Task: estimate the PET-OMAD-S (machine-learned potential) result for PbAlAu₂Li₄ (R3m).
Answer: C44 20.15 GPa

Q: What does DFT (r2SCAN) give for AlBN₂ (P3m1) (remark: doubtful: it includes the strain energy of another functional's geometry)?
A: The ΔEf is -1.07 eV/atom.

Task: estimate the PET-OMAD-S (machine-learned potential) result for NiAs-type BiPt (P6₃/mmc).
Answer: lowest ω_opt(Γ) (< 0 if imaginary) 63.02 cm^-1

Q: What does DFT (LDA) give for AlIn₂AsSb₂ (Imm2)?
A: The volume per atom is 29.7 A^3/atom.

Q: What does PET-MAD-S 1.6 (machine-learned potential) give for Zr₃Hf₄C₃N₄ (I4mm) (-2% uniaxial strain along [100])?
A: The ΔE vs. the undeformed cell is 5.327 meV atom⁻¹ and the uniaxial tensile stress (negative in compression) is -6.950 GPa.

Q: What does SevenNet-0 (machine-learned potential) give for AlGaAg₂O₄ (Pc)?
A: The GH is 19.23 GPa and the Hill Young's modulus EH is 54.26 GPa.

Q: What does DFT-PBEsol give for AlScN₂ (C2/m) (+1.6% biaxial strain in the (010) plane)?
A: The ΔE vs. the undeformed cell is 7.932 meV atom⁻¹ and the ⟨σ∥⟩ (tension positive) is 7.903 GPa.

Task: estimate the SevenNet-0 (machine-learned potential) result for a sheet of MoReS4 (+1.6% biaxial strain in its plane).
Answer: ΔE vs. the undeformed cell 6.333 meV atom⁻¹ and average in-plane stress σ2D (+ tensile, − compressive) 2.070 N/m

Task: estimate the PET-OMat-S (machine-learned potential) result for ZrGeH3 (Cmcm).
Answer: ΔEf -0.25 eV/atom

Task: estimate the DFT (LDA) result for Mn₂P₂S₃Se₃ (R3) (+1% biaxial strain in the (0001) plane).
Answer: net magnetic moment μ 0.00 μ_B/atom

Q: What does DFT-PBE give for RuReV₂ (Fm-3m)?
A: The DOS near EF (about ±0.2 eV) is 0.980 states/eV per atom.

Task: estimate the PET-OMat-S (machine-learned potential) result for GaInPAs (R3m) (-0.5% biaxial strain in the (0001) plane).
Answer: volume per atom 25.0 A^3/atom

Task: estimate the DFT (LDA) result for AuSbTe₂ (P3m1).
Answer: DOS near EF (about ±0.2 eV) 0.355 states/eV per atom

Task: estimate the DFT-PBEsol result for rock salt InN (Fm-3m).
Answer: mass per unit volume 8.492 g/cm³, avg. NN distance rNN 2.327 Å, lattice parameter a 4.653 Å and mean bond length between the N site and its 6 nearest neighbours 2.327 Å
Experiment gives InN (wurtzite, P63mc) a density of 6.88 g/cm³ (300 K).

Q: What does r2SCAN+D3(BJ) give for ZnSn₅O₆ (Pmm2) (+1% uniaxial strain along [010])?
A: The electron band mass is 0.41 m_e.

Q: What does SevenNet-0+D3(BJ) (machine-learned potential) give for TiZrS₄ (P-3m1) (+1% biaxial strain in the (0001) plane) (remark: without LO-TO splitting)?
A: The highest phonon wavenumber at q = 0 (without LO–TO splitting) is 334 cm^-1.

Task: estimate the DFT-PBEsol result for E-phase NiTiSi (+1.5% biaxial strain in the (001) plane).
Answer: DOS near EF (about ±0.4 eV) 0.564 states/eV per atom, ΔE vs. the undeformed cell 5.655 meV atom⁻¹ and ⟨σ∥⟩ (tension positive) 4.841 GPa

Q: What does DFT-PBEsol give for Zr₂HfSiO₈ (Cm) (on the lattice of HfZr2TiO8) (remark: doubtful)?
A: The mh* (harmonic average over directions) is 7.657 m_e.

Q: What does DFT-PBEsol give for Ca₂BaF₆ (P-3m1)?
A: The mass per unit volume is 4.010 g/cm³, the avg. NN distance rNN is 2.354 Å, the lattice parameter a is 4.027 Å, the unit-cell parameter c is 9.771 Å and the mean bond length between the Ba site and its 8 nearest neighbours is 2.589 Å.

Task: estimate the MEAM (force field) result for Ni₃Co₃Fe₂ (P-4m2).
Answer: volume per atom 11.3 A^3/atom

Task: estimate the DFT-PBE result for Ti₂BiKO₆ (Fm-3m) (at 2 GPa).
Answer: electron band mass 0.29 m_e

Task: estimate the rev-vdW-DF2 result for NbTa₃Se₁₆I₂ (F222).
Answer: calculated bandgap energy 0.21 eV

Q: What does DFT (r2SCAN) give for cubic SnBaO₃ (Pm-3m) (remark: doubtful: it includes the strain energy of another functional's geometry)?
A: The ΔEf is -2.50 eV/atom.

Task: estimate the DFT-PBEsol result for Ge₂SnN₄ (Cc) (remark: without LO-TO splitting).
Answer: highest phonon wavenumber at q = 0 (without LO–TO splitting) 833 cm^-1